{"formula": "CCN adsorbed on Al/Co-terminated CoAl(110)", "xc": "optB88-vdW//rev-vdW-DF2", "remark": "the same calculation in rev-vdW-DF2 missed its lab check", "formation energy (against CH4(g), NH3(g) and H2(g)) [eV]": 3.77}